First-principles data

Task: estimate the BLYP result for silicon incorporated on the germanium sublattice (Si_Ge) in Ti₃Ir₂Ge₃ [#189] (1 in 9) (remark: doubtful: it includes the strain energy of another functional's geometry).
Answer: energy of substitution -0.17 eV